First-principles data

* a-SiCN:H (39 at.% H, Si36N22C28H54), reaction Si-H + NH3 → Si-NH2 + H2 of one molecule with one Si-H bond, at one 1.49 Å bond picked for a low product, with the attacked Si bonded to 1 H, 2 N and 1 C, and the leaving H to 1 Si: PBE0-D3(BJ) on r2SCAN+rVV10 geometries (remark: the glass is a bond-switching model) calculated gap of the cell at Γ (before the molecule comes) 5.67 eV, calculated gap of the cell at Γ (with the molecule beside it, before it reacts) 5.68 eV, calculated gap of the cell at Γ (at the transition state) 5.32 eV, calculated gap of the cell at Γ (in the product) 5.66 eV
* hydrogenated amorphous silicon-carbon alloy (a-SiC:H) with 42 at.% H (model composition Si40C44H60), reaction Si-H + NH3 → Si-NH2 + H2 of one molecule with one Si-H bond, r(Si–H) = 1.5 Å, one bond selected for low E_TS, attacked Si CN = 1 (H) + 3 (C), leaving H CN = 1 (Si): PBE0-D3(BJ) on r2SCAN+rVV10 geometries (remark: the glass is a bond-switching model) calculated gap of the cell at Γ (before the molecule comes) 4.32 eV, calculated gap of the cell at Γ (with the molecule beside it, before it reacts) 4.34 eV, calculated gap of the cell at Γ (at the transition state) 4.15 eV, calculated gap of the cell at Γ (in the product) 4.34 eV
* non-crystalline SiOCN with 11 atom % H (represented by Si40O40N18C10H14), reaction Si-N + HF → Si-F + H-N of one molecule with one Si-N bond, attack on Si bonded to 3 O and 1 N, at one 1.73 Å bond chosen for a low-energy TS, the leaving N linked to 1 H and 2 Si with angles of 116° and 116° to that bond: PBE0-D3(BJ) on r2SCAN+rVV10 geometries (remark: the glass is a bond-switching model) calculated gap of the cell at Γ (before the molecule comes) 6.04 eV, calculated gap of the cell at Γ (with the molecule beside it, before it reacts) 6.07 eV, calculated gap of the cell at Γ (in the product) 6.20 eV
* amorphous Zr2Al2O7, reaction Zr-O + H2O → Zr-OH + H-O of one molecule with one Zr-O bond, at one 2.28 Å bond picked as typical, with the attacked Zr bonded to 8 O, and the leaving O to 2 Al and 2 Zr at angles of 99°, 102° and 135° to the bond: r2SCAN+rVV10 (remark: a learned potential made the glass) calculated gap of the cell at Γ (before the molecule comes) 3.92 eV, calculated gap of the cell at Γ (with the molecule beside it, before it reacts) 3.84 eV
* borophosphosilicate glass with three B and two P to 14 Si (modelled as Si28B6P4O75), reaction Si-O + HF → Si-F + H-O of one molecule with one Si-O bond, at one 1.63 Å bond picked for a low transition state, with the attacked Si bonded to 4 O, and the leaving O to 2 Si at an angle of 126° to the bond: PBE0-D3(BJ) on r2SCAN+rVV10 geometries (remark: the glass is a bond-switching model) calculated gap of the cell at Γ (before the molecule comes) 7.73 eV, calculated gap of the cell at Γ (with the molecule beside it, before it reacts) 7.81 eV, calculated gap of the cell at Γ (in the product) 7.70 eV
* CaMgSi2O6 glass, reaction Ca-O + H2O → Ca-OH + H-O of one molecule with one Ca-O bond, at one 2.45 Å bond picked for a low transition state and for a low product, with the attacked Ca bonded to 5 O, and the leaving O to 1 Si, 1 Mg and 1 Ca at angles of 98° and 137° to the bond: PBE0-D3(BJ) on r2SCAN+rVV10 geometries (remark: a learned potential made the glass) calculated gap of the cell at Γ (before the molecule comes) 6.69 eV, calculated gap of the cell at Γ (with the molecule beside it, before it reacts) 6.66 eV, calculated gap of the cell at Γ (at the transition state) 6.65 eV, calculated gap of the cell at Γ (in the product) 6.60 eV
* PSG with a 1:8 P:Si atomic ratio (modeled as Si32P4O74), reaction P-O + H2 → P-H + H-O of one molecule with one P-O bond, attack at the P of one PO4 unit, 1.59 Å bond taken as typical, leaving O shared by 2 P with a bridging angle of 133°: PBE0-D3(BJ) on r2SCAN+rVV10 geometries (remark: the glass is a bond-switching model) calculated gap of the cell at Γ (before the molecule comes) 7.79 eV, calculated gap of the cell at Γ (with the molecule beside it, before it reacts) 7.85 eV, calculated gap of the cell at Γ (in the product) 7.86 eV
* Zn2SiO4 glass, reaction Zn-O + H2O → Zn-OH + H-O of one molecule with one Zn-O bond, one typical site: 1.9 Å bond, attacked Zn with 4 O neighbors, leaving O with 1 Si and 2 Zn neighbors, angles to the bond 113° and 119°: r2SCAN+rVV10 (remark: a learned potential made the glass; the attacked bond doesn't fully break) calculated gap of the cell at Γ (in the product) 2.40 eV
* Al2O3 glass, reaction Al-O + NH3 → Al-NH2 + H-O of one molecule with one Al-O bond, for cleavage of one 1.88 Å bond selected for a low transition-state energy, where the attacked Al has 5 O neighbors and the departing O has 3 Al neighbors, with angles of 94° and 131° to the bond at that O: PBE0-D3(BJ) on r2SCAN+rVV10 geometries (remark: a learned potential made the glass) calculated gap of the cell at Γ (before the molecule comes) 6.23 eV, calculated gap of the cell at Γ (with the molecule beside it, before it reacts) 6.19 eV
* Hf2Si2O5N2 glass, reaction Si-O + HF → Si-F + H-O of one molecule with one Si-O bond, for a typical Si–O bond of 1.68 Å, with 2 O and 2 N neighbors on the attacked Si and 1 Si and 2 Hf on the leaving O, whose other bonds make angles of 92° and 127° with this bond: PBE0-D3(BJ) on r2SCAN+rVV10 geometries (remark: a learned potential made the glass) calculated gap of the cell at Γ (before the molecule comes) 4.85 eV, calculated gap of the cell at Γ (with the molecule beside it, before it reacts) 4.90 eV
* Si2N2O glass, reaction Si-O + HF → Si-F + H-O of one molecule with one Si-O bond, site selected for a low-energy activated complex, Si–O distance 1.63 Å, first shell of 3 O and 1 N for the attacked Si and 2 Si for the leaving O, Si–O–Si = 120°: PBE0-D3(BJ) on r2SCAN+rVV10 geometries (remark: a learned potential made the glass) calculated gap of the cell at Γ (before the molecule comes) 5.91 eV, calculated gap of the cell at Γ (with the molecule beside it, before it reacts) 5.92 eV
* AlN glass, reaction Al-N + H2 → Al-H + H-N of one molecule with one Al-N bond, at one representative 1.97 Å Al–N bond, attacked Al coordinated by 4 N, leaving N by 4 Al at 89°, 107° and 112° to that bond: PBE0-D3(BJ) on r2SCAN+rVV10 geometries (remark: a learned potential made the glass) calculated gap of the cell at Γ (before the molecule comes) 4.14 eV, calculated gap of the cell at Γ (with the molecule beside it, before it reacts) 4.21 eV, calculated gap of the cell at Γ (in the product) 4.24 eV
* amorphous InGaZnO4, reaction Ga-O + HF → Ga-F + H-O of one molecule with one Ga-O bond, at one 1.84 Å bond picked as typical, with the attacked Ga bonded to 4 O, and the leaving O to 2 Ga and 2 In at angles of 104°, 121° and 135° to the bond: PBE0-D3(BJ) on r2SCAN+rVV10 geometries (remark: a learned potential made the glass; the molecule falls apart with no barrier; the attacked bond doesn't fully break) calculated gap of the cell at Γ (in the product) 3.44 eV
* H-free amorphous silicon oxycarbide with 9 at.% C (Si42C10O64 model), reaction Si-C + H2O → Si-OH + H-C of one molecule with one Si-C bond, at one 1.98 Å bond picked for a low product, with the attacked Si bonded to 3 O and 1 C, and the leaving C to 4 Si at angles of 108°, 108° and 120° to the bond: PBE0-D3(BJ) on r2SCAN+rVV10 geometries (remark: the glass is a bond-switching model) calculated gap of the cell at Γ (before the molecule comes) 6.71 eV, calculated gap of the cell at Γ (with the molecule beside it, before it reacts) 6.83 eV, calculated gap of the cell at Γ (in the product) 6.93 eV
* amorphous SiO2 (OH/Si = 1/6, modeled as Si36O75H6), reaction Si-OH + H2 → Si-H + H2O of one molecule with one Si-OH bond, one typical bond, r(Si–O) = 1.62 Å, CN(attacked Si) = 4 O, CN(leaving O) = 1 H + 1 Si, θ at O = 124° relative to the bond: PBE0-D3(BJ) on r2SCAN+rVV10 geometries (remark: the glass is a bond-switching model) calculated gap of the cell at Γ (before the molecule comes) 8.32 eV, calculated gap of the cell at Γ (with the molecule beside it, before it reacts) 8.20 eV, calculated gap of the cell at Γ (at the transition state) 7.49 eV, calculated gap of the cell at Γ (in the product) 8.39 eV
* SiO2 glass, reaction Si-O + H2 → Si-H + H-O of one molecule with one Si-O bond, attack on the Si of an SiO4 unit at one 1.65 Å bond chosen for a low saddle point, leaving O shared by 2 Si with a bridging angle of 157°: r2SCAN+rVV10 (remark: a learned potential made the glass) calculated gap of the cell at Γ (before the molecule comes) 6.22 eV, calculated gap of the cell at Γ (with the molecule beside it, before it reacts) 6.26 eV, calculated gap of the cell at Γ (at the transition state) 6.09 eV, calculated gap of the cell at Γ (in the product) 6.27 eV